Simulation summary

stannite Ag2ZnSiSe4 in I-42m / MS2 (remark: doubtful: it includes the strain energy of another functional's geometry) / formation energy -0.3 eV atom⁻¹
LaCo4Al3 in R-3m / HSE06 / formation energy -0.1 eV atom⁻¹